Calculated properties

A Zn atom (bonded to 4 O at 1.90 to 2.12 Å) in amorphous InGaZnO4 generated with a cooling rate of 270 K/ps (defect-free, quenched sample 6) was studied in HSE06 on r2SCAN geometries (remark: such values missed their lab check; a learned potential made the glass; the sign means little, as η is near 1), where its C_Q(⁶⁷Zn) equals 24.9 MHz.
Within LAK on r2SCAN geometries, a Zn atom (bonded to 4 O and 1 H; to 5 O without the defect; 1.62 Å from the defect) at an O vacancy holding one H (charge -1; as H on metal; the missing O was bonded to 1 Ga and 2 Zn; nearest metals Zn at 1.6 Å, Zn at 1.9 Å, Ga at 2.0 Å, Zn at 2.9 Å and Ga at 3.3 Å) in amorphous InGaZnO_x (In/Ga/Zn molar ratio 1/1/2) (remark: such values missed their lab check; a learned potential made the glass; it may ionize in a larger cell; metals trap two of the electrons, and in HSE06 such forms are almost never as stable as charge +1) is found to have a C_Q(⁶⁷Zn) of 13.8 MHz.
A Zn atom (bonded to 4 O at 1.93 to 2.07 Å) in amorphous InGaZnO_x (In/Ga/Zn molar ratio 1/3/6) (defect-free, quenched sample 4) was studied in LAK on r2SCAN geometries (remark: such values missed their lab check; a learned potential made the glass), where its C_Q(⁶⁷Zn) equals 16.2 MHz.
Within HSE06 on r2SCAN geometries, a Zn atom (bonded to 4 O at 1.97 to 2.11 Å) in amorphous InGaZnO_x (In/Ga/Zn molar ratio 2/1/1) (defect-free, quenched sample 3) (remark: such values missed their lab check; a learned potential made the glass) is found to have a C_Q(⁶⁷Zn) of 13.5 MHz.
Within LAK on r2SCAN geometries, a Zn atom (bonded to 4 O; 3.64 Å from the defect) at interstitial H (charge -1; as H on metal; nearest metals Zn at 1.6 Å, Zn at 1.7 Å, Zn at 3.2 Å, Zn at 3.2 Å and Zn at 3.2 Å) in amorphous Ga-Zn-O with Ga:Zn = 1:5 (remark: such values missed their lab check; a learned potential made the glass; usually not the lowest form at this charge) is found to have a C_Q(⁶⁷Zn) of -20.3 MHz.